First-principles data

Q: What does PBEsol on r²SCAN geometries give for silver substituting for tantalum (AgTa) in TiTaN2 [I4_1/amd] (chemically ordered alloy) (remark: not checked against measurements)?
A: The dissolution energy of Ag with elemental bulk Ag and Ta as reference states is 4.82 eV.

Task: estimate the r2SCAN result for palladium substituting for yttrium (PdY) in rhombohedral yttrium oxyfluoride (remark: this charge state isn't settled).
Answer: QTAIM charge of the Pd atom with the defect in the +3 charge state 1.60 e

Task: estimate the rev-vdW-DF2//r²SCAN+rVV10 result for SiH2I2 on Si0.5Ge0.5(100)-(2×1):Cl, one Cl on every dimer atom (intact molecule, surface coverage 0.82 nm^-2) (remark: not checked against measurements; one random arrangement of the alloy; at best metastable, as a reacted form is lower in r2SCAN+rVV10).
Answer: E_ads (negative for stable adsorption) -0.31 eV

Task: estimate the HSE06 result for the germanium-hafnium pair (GeAl–HfAl) in α-alumina [R-3c] (charge -1, spin 1/2, about C3 symmetry, nucleus: O with 3 Al at 1.81 to 1.91 Å and 1 Ge at 2.01 Å, 2.01 Å from the atom with the most spin, mean of 3 alike).
Answer: oxygen-17 hyperfine interaction tensor eigenvalue closest to zero -34.5 MHz, intermediate-magnitude principal value of the ¹⁷O hyperfine tensor -35.0 MHz, ¹⁷O principal hyperfine coupling constant (largest in magnitude) -65.3 MHz and core spin-polarisation contribution to A_iso(¹⁷O) 7.17 MHz

Task: estimate the ωB97M-V/SMD//B3LYP-D4 with no outer waters result for aqueous [Ce(O2)(H2O)7]²⁺ (distorted tricapped trigonal prismatic, singlet, ligand bound by 2 O; ligand, in any protonation state: peroxide).
Answer: lowest Ce–O_ligand Wiberg bond index 1.03, max WBI(Ce–O) to the ligand 1.06, smallest Wiberg bond order among the Ce–OH2 bonds 0.29 and largest Wiberg index between cerium and any aqua ligand 0.35

Task: estimate the ωB97M-V/SMD//B3LYP-D4 result for the second transition state in the aqueous cleavage of the Si-O bond of SiH2(GeH3)-OH (a cluster model of SiGe) by water (3 further explicit waters, in pure water, associative path; at this point: Si-O breaks and 2 H transfers).
Answer: bond order (Wiberg) of the Si–O linkage to the departing fragment 0.47, q_IAO(central Si) 0.94 e and q_IAO(leaving O) -0.90 e

Task: estimate the HSE06 ΔSCF on r²SCAN geometries result for a hydroxyl's O at interstitial H (charge -1; with two electrons trapped on metals) in amorphous In-Zn oxide (In:Zn = 1:2) (remark: a learned potential made the glass; most sites may ionize in a larger cell; most sites include a lasting rearrangement of the glass; most sites are probably less stable than at charge +1).
Answer: 1σ spread of the O 1s core-level binding-energy shift over 29 sites 0.45 eV

Q: What does HSE06 give for chromium substituting for tin (CrSn) in tetragonal rutile tin dioxide (total spin moment of 1 μB in the +1 charge state and 2 μB in the 0 charge state) (remark: the spin is unsure; such values missed their lab check)?
A: The emission FWHM at 0 K for electron capture in charge state +1 is 0.51 eV.

Q: What does r2SCAN give for (001) cleavage with B replacing Si atoms at the fracture plane in MoSi2 (molybdenum disilicide) [I4/mmm] (C11b structure with 2.44 B atoms per nm² (equivalently 1 per 4 2D primitive cells), neutral cell, separation between planes 1.33 Å apart, both faces terminated by Si, relaxed fracture surface with B on it)?
A: The electron work function (of the face with B) is 4.73 eV.

Task: estimate the LAK on r²SCAN geometries result for a Zn atom (bonded to 4 O at 1.96 to 2.04 Å) (the higher in coupling of 2 such) in amorphous gallium zinc oxide with an atomic Ga:Zn ratio of 1:5 (defect-free quenched configuration #5) (remark: such values missed their lab check; a learned potential made the glass).
Answer: ⁶⁷Zn quadrupolar coupling constant C_Q 43.2 MHz

Q: What does r2SCAN give for Sb substituted at the Ti position in non-crystalline Ti42Si8N50 (averaged over sites) (remark: not checked against measurements; a learned potential made the glass; some hops differ from the host atom's; sites were chosen for an easy hop of the host's atom)?
A: The binding energy to a neighboring Ti vacancy (positive = attractive) is 0.32 eV.

Q: What does HSE06 on r²SCAN geometries give for an In atom (with a share of the trapped electrons; neighbours O at 2.07, 2.19 and 2.27 Å; nearest metal In at 3.05 Å; 4.07 Å from the defect) at interstitial H (charge -1; as a hydroxyl; nearest metals In at 2.6 Å, In at 2.7 Å, In at 2.8 Å, In at 2.8 Å and In at 2.9 Å) in amorphous In2O3 (remark: such values missed their lab check, which had only other elements; a learned potential made the glass; metals trap two of the electrons, and in HSE06 such forms are almost never as stable as charge +1; includes a lasting rearrangement of the glass)?
A: The ¹¹⁵In nuclear quadrupole coupling constant (C_Q) is -356 MHz and the quadrupole asymmetry parameter η is 0.53.

Task: estimate the r²SCAN+rVV10 result for a surface Zn atom (bonded to 3 O, and to 3 F of the adsorbate; 1.5 Å below the adsorbate-free surface's top heavy atom) beside reacted MoF6 (turned into F6MoO (with O from the slab, on Zn)) on hydroxylated wurtzite ZnO(10-10) (OH_t 3.0 nm⁻², OH_br 3.0 nm⁻², H2O 3.0 nm⁻²) (adsorbed at a surface density of 0.75 × 10¹⁴ per cm²) (remark: other products may be lower).
Answer: min. Zn-O bond distance 1.98 angstrom, longest Zn–O bond length 2.03 angstrom, shortest Zn(surface)–F(adsorbate) bond length 2.13 angstrom and d_max(Zn–F_ads) 2.18 angstrom

Q: What does TASK on r²SCAN geometries give for ZnSe (F-43m) with I on 6.25% of the Se sites (1.4×10²¹ cm⁻³) (periodic array of neutral dopants, at the undoped r2SCAN lattice, no spin-orbit coupling) (remark: not checked against measurements)?
A: The band velocity at E_F normalised to the undoped value after correction for band folding by the dopant array is 1.02, the unfolded spectral weight at the Fermi level is 94 %, the iodine admixture in the band at the Fermi energy is 2.2 % and the pre-doping band weight on the replaced atom at E_F is 2.7 %.

Q: What does r²SCAN ΔSCF give for an O atom (neighbours Ga at 1.88 Å (which has 5 O), Ga at 1.91 Å (5 O), In at 2.20 Å (6 O), In at 2.46 Å (6 O)) in amorphous indium gallium oxide with an atomic In:Ga ratio of 2:1 (defect-free quenched configuration #7) (remark: not checked against measurements; a learned potential made the glass)?
A: The O 1s core-level binding energy shift relative to the O average in the defect-free film is -0.17 eV.

Q: What does optB88-vdW//rev-vdW-DF2 give for the reaction NH3* → NH2* + H* on Al/Ru-terminated RuAl(110) (remark: not checked against measurements)?
A: The ΔE_rxn (species adsorbed separately) is -0.17 eV.

Q: What does PBEsol ΔSCF on r²SCAN geometries give for Hf on Si's site next to Hf on Si's site in β-Si3N4 [P63/m] (charge -2, atom: N with 1 Si at 1.63 Å and 2 Hf at 1.99 to 2.00 Å, 2.0 Å from the defect) (remark: such values missed their lab check)?
A: The N 1s binding energy shift with respect to the corresponding site in the pristine bulk is -2.80 eV and the N 1s core-level binding energy shift relative to the average over N sites in the perfect crystal is -2.71 eV.

Q: What does HSE06 on r²SCAN geometries give for a Zn atom (bonded to 5 O; 2.32 Å from the defect) at interstitial H (charge -1; as a hydroxyl; nearest metals Zn at 2.3 Å, In at 2.4 Å, In at 2.5 Å, In at 3.0 Å and In at 3.2 Å) in amorphous oxide with a metal composition of In:Ga:Zn = 3:1:1 (remark: such values missed their lab check; a learned potential made the glass; it may ionize in a larger cell; metals trap two of the electrons, and in HSE06 such forms are almost never as stable as charge +1; the sign means little, as η is near 1)?
A: The ⁶⁷Zn quadrupolar coupling constant C_Q is 17.2 MHz.

Q: What does r2SCAN give for the tantalum-yttrium pair (TaHf–YHf) in ordered Hf0.5Zr0.5O2 [Pc] (polar orthorhombic phase, Hf and Zr in alternate (001) planes, charge 0, atom: O with 1 Ta at 1.89 Å, 1 Zr at 2.24 Å and 1 Y at 2.33 Å, 1.9 Å from the defect)?
A: The ground-state Bader charge of O is -1.25 e and the change in O Bader charge relative to the perfect crystal is 0.07 e.

Task: estimate the r2SCAN result for the sulfur-oxygen pair (S_Si–O_i) in Si (silicon) (most stable geometry for each charge state).
Answer: V_rel (q = 0) 4.4 Å3, minimum dE_f/dε over defect orientations for biaxial tensile strain in the (001) plane, charge state 0 -115 meV/%, maximum dE_f/dε over defect orientations for biaxial tensile strain in the (001) plane, charge state 0 128 meV/%, dE_f/dε for uniaxial stress ∥ [110] (ε > 0 in tension, q = 0, min. over orientations) -85 meV/% and dE_f/dε for uniaxial stress ∥ [110] (ε > 0 in tension, q = 0, max. over orientations) 104 meV/%

Q: What does r²SCAN with HSE06 band edges give for the ruthenium interstitial (Ru_i) in Al7BN8 [Cm] (chemically ordered alloy) (remark: a lower state may be missing; less sure for a partly filled d or f shell; an unsure finite-size correction; the host's gap may be too narrow)?
A: The (+2/+3) CTL above the VBM is 1.09 eV and the (+2/+3) CTL below the CBM is 4.00 eV.

Q: What does r²SCAN+rVV10 give for the reaction Ge-Se + HF → Ge-F + H-Se of one molecule with one Ge-Se bond in amorphous GeSe2 (lowest found in a search over such bonds) (remark: this method missed its lab check on reaction energies; a learned potential made the glass)?
A: The reaction energy ΔE referenced to the isolated molecule and the bare glass, negative if favorable is -0.30 eV.

Task: estimate the HSE06 on r²SCAN geometries result for an O atom (bonded to 2 In, 1 Ga and 1 Zn; 2.87 Å from the defect) at an O vacancy holding one H (charge +1; as H on metal; the missing O was bonded to 2 In, 1 Ga and 1 Zn; nearest metals In at 2.0 Å, In at 2.1 Å, Ga at 2.7 Å, Zn at 2.9 Å and Zn at 3.0 Å) in amorphous oxide with a metal composition of In:Ga:Zn = 3:2:1 (remark: such values missed their lab check; a learned potential made the glass).
Answer: oxygen-17 quadrupolar coupling C_Q -2.39 MHz

Q: What does LAK on r²SCAN geometries give for an H atom (of a hydroxyl; nearest O at 1.001 and 1.65 Å; its O has Zn at 1.94 Å (which has 4 O), In at 2.07 Å (6 O)) at interstitial H (charge +1; as a hydroxyl; nearest metals Zn at 2.4 Å, Zn at 2.5 Å, In at 2.6 Å, In at 2.9 Å and Zn at 2.9 Å) in amorphous indium zinc oxide with an atomic In:Zn ratio of 1:3 (remark: such values missed their lab check, which had only other elements; a learned potential made the glass; includes a lasting rearrangement of the glass)?
A: The electric quadrupole coupling constant C_Q of the ²H nucleus is 0.186 MHz and the quadrupole asymmetry parameter η is 0.08.

Task: estimate the r2SCAN result for an O atom (bonded to 2 Ga and 1 Zn; 3.76 Å from the defect) at interstitial H (charge -1; as a hydroxyl; nearest metals Zn at 2.4 Å, Ga at 2.4 Å, Ga at 2.4 Å, Zn at 2.5 Å and Ga at 2.6 Å) in amorphous gallium zinc oxide with an atomic Ga:Zn ratio of 2:1 (remark: not checked against measurements; a learned potential made the glass; metals trap two of the electrons; includes a lasting rearrangement of the glass; without the cell's charged background, about 0.2 eV higher per unit of positive charge; with the core hole its sign may differ).
Answer: initial-state O 1s core-level shift (CLS) from the mean O binding energy in the defect-free film -0.07 eV and O 1s binding energy shift in the initial-state approximation, relative to the same atom without the defect 0.08 eV

Task: estimate the PBEsol result for Bi-doped Σ13 (431)[-111] symmetric tilt grain boundary in bcc Mo (one impurity atom per 1.01 nm²) (remark: the same calculation in r2SCAN missed its lab check).
Answer: segregation energy at the preferred site with respect to the substitutional position in bulk Mo (negative = exothermic) -1.33 eV

Task: estimate the rev-vdW-DF2 result for Cl adsorbed on Sc-terminated ScSi(010) (with c < a < b, 1.7 chlorine atoms per square nanometre, most stable binding site).
Answer: greatest distance moved by a host atom 0.22 angstrom and lattice distortion energy of the host 0.32 eV

Q: What does TASK give for a regular Si-Si bond near the interface of SiO2 on relaxed Si0.5Ge0.5(001) (0.7 Å into the Si0.5Ge0.5 from interface 2, at a site bonded to 1 Ge + 1 O + 2 Si) (remark: one site in one model; shallow levels aren't counted)?
A: The lowest-energy charge state over the entire Si0.5Ge0.5 bandgap is 0.00 e.

Q: What does r²SCAN ΔSCF on HSE06 geometries give for a Ga atom (bonded to 1 O at 2.26 Å and 2 As at 2.58 to 2.65 Å; 0.0 Å from the defect's centre; 0.2 Å into the GaAs from the interface) at a Ga dangling bond (backed by two As and one O) (charge -1; 0.2 Å into the GaAs from the interface) in a stack of Al2O3-covered, gallium-terminated GaAs(001) (remark: atoms' shifts narrowly missed their lab check; one small model of the interface; includes a wider rearrangement of the stack)?
A: The ΔBE(Ga 2p) vs. the interior average of defect-free GaAs is -0.84 eV.

Q: What does optB88-vdW//rev-vdW-DF2 give for the reaction Cu(dmap)2* → Cu(CH3N(CH3)CH2C(CH3)O)(dmap)* + H* on Al/Cu-terminated θ-CuAl2(101) (dmap: 1-dimethylamino-2-propoxide) (remark: the same calculation in rev-vdW-DF2 missed its lab check; a bond is so stretched that an adsorbate may be little more than its pieces; the barrier may be far too high, as the path may not begin at the reactant's lowest pose; it probably has a faster way to split)?
A: The forward activation barrier from the adsorbed reactant is 1.56 eV.

Q: What does rev-vdW-DF2 give for the reaction Rh(EtCp)(chd)* → Rh(cyclo[CH2CHCHCHCHCH])(EtCp)* + H* on Rh(111) precovered with 10.2 H per nm² (1.57 nm² cell, chd: 1,3-cyclohexadiene)?
A: The d_TS(C-H), breaking bond is 1.51 angstrom, the magnitude of the imaginary frequency at the transition state in the rigid-slab approximation is 862 cm^-1, the net charge on the adsorbate at the saddle point (Bader partitioning) is 0.20 e and the ZPVE correction to the forward barrier height is -0.16 eV.

Q: What does G0W0@ωB97X-D3(BJ)//ωB97X-D3(BJ) give for gaseous OsOCl3 (name: trichlorooxoosmium) (remark: not checked against measurements)?
A: The binding energy of the occupied level numbered 19 from the HOMO, degenerate sets counted once is 30.5 eV.